Calculated properties

With EAM (force field), we obtain for ordered W₀.₅Mo₀.₅ (space group Cmme, #67) (-1.6% isotropic strain within the (001) plane) a frequency of the lowest Γ-point optical mode (negative values denote imaginary frequencies) of 97.77 cm⁻¹.